Compound  Symmetry  Theory  Result
Sc2Al2S2F7  I4/mmm  r2SCAN  bulk modulus B_0 106 GPa
SrLa2Ga2O7  Ama2  r2SCAN  atomic volume 12.7 A^3/atom